Calculated properties

Ni2RuTa (space group P4/mmm) | PBE | single-crystal elastic constant C13 173.3 GPa | single-crystal elastic constant C33 330.8 GPa | single-crystal elastic constant C44 147.4 GPa | polarization-averaged intraband plasma energy 4.100 eV | Drude plasma frequency for light polarized in the basal plane 3.713 eV | Drude plasma frequency for light polarized along c 4.780 eV